Task: estimate the r²SCAN result for GeNi2Y2 in Immm.
Answer: energy of formation -0.6 eV/atom

Q: What does PET-MAD-S 1.6 (machine-learned potential) give for PbCdSnTe3 in P3m1?
A: The energy of formation is -0.4 eV/atom.

Q: What does r²SCAN give for Ge4MoSi4Ti2W in C2?
A: The energy of formation is -0.3 eV/atom.

Task: estimate the PBE+D3(BJ) result for MoReS3Se in Pm.
Answer: energy of formation -0.6 eV/atom

Task: estimate the PBE+D3(BJ) result for a free-standing 2D crystal of CdGeI6 in P312 (1 layer).
Answer: energy of formation -0.5 eV/atom

Task: estimate the PET-OMAD-S (machine-learned potential) result for a free-standing 2D crystal of BiSbSe3.
Answer: energy of formation -0.3 eV/atom

Task: estimate the SevenNet-l3i5 (machine-learned potential) result for a free-standing 2D crystal of ordered NiS0.5Se0.5 in P4mm (1 layer) (remark: doubtful: it includes the strain energy of another functional's geometry).
Answer: energy of formation -0.3 eV/atom

Task: estimate the PBEsol result for C5Hf8 in R-3m.
Answer: energy of formation -0.8 eV/atom

Q: What does PET-MAD-S 1.6 (machine-learned potential) give for Al8AsP4Sb3 in R3m?
A: The energy of formation is -0.5 eV/atom.

Q: What does SCAN give for N6Nb5V in P-6?
A: The energy of formation is -1.3 eV/atom.

Q: What does PBE give for AsNbP in Cm?
A: The energy of formation is -0.6 eV/atom.

Task: estimate the PBE result for BaSrF2I2 in Imma.
Answer: energy of formation -2.9 eV/atom